Computed values

- amorphous HfO2 surface with 6.7 F atoms per nm², reaction HfCl4 → HfCl4* (between the inhibitors) at a full inhibitor layer of aniline (bound by aniline → aniline*; 3.3 per nm²), less one molecule per cell,, supercell area of 1.19 nm²: ωB97M-V//r²SCAN+rVV10 (remark: not checked against measurements; one patch of a glass that a learned potential made; the slab has a lower form) ΔE, separated reactants → adsorbed products -2.08 eV
- clean TiN(100), reaction CH3O3S* → CH3O2S* + O* at a full inhibitor layer of methanesulfonic acid (bound by MeSO3H → CH3SO3* + ½ H2; 5.6 per nm²), supercell area of 1.78 nm²: transition-state theory on rev-vdW-DF2//r²SCAN+rVV10 (remark: r2SCAN+rVV10 missed its lab check on layers' densities and losses; with estimated vibrations) activation energy of the forward reaction from the local Arrhenius slope at 250 °C 1.77 eV, base-10 logarithm of the forward rate constant in s⁻¹ at 250 °C -3.3, log10(r_fwd / s⁻¹) per site at 250 °C, reverse reaction neglected -3.3
- methylated a-SiO2 (SiOCH model) with 2.8 Si-CH3 and 1.4 OH per nm², reaction O-H* + Si(OH)(OtBu)3 → O-Si(OH)(OtBu)2* + tBuOH (Si(OH)(OtBu)3 = tris(tert-butoxy)(hydroxy)silane) at a full inhibitor layer of (dimethylamino)trimethylsilane (bound by SiMe3(NMe2) + H* → SiC3H9* + C2H7N; 0.7 per nm²), 1.45 nm² periodic slab, gas held at 10 Pa: transition-state theory on rev-vdW-DF2//r²SCAN+rVV10 (remark: not checked against measurements; one patch of a glass that a learned potential made; the slab may have a lower form; with estimated vibrations) log10 of the rate constant from the adsorbed state in s⁻¹ at 250 °C -7.6
- bare tungsten(110), MoF6 adsorbed on a full inhibitor layer of butanethiol (bound by BuSH → C4H9S* + ½ H2; 6.1 per nm²), supercell area of 1.48 nm²: rev-vdW-DF2//r²SCAN+rVV10 (remark: not checked against measurements; the adsorbed precursor is ionized, so this holds only at about one per cell) non-dissociative adsorption energy (negative if bound) -1.34 eV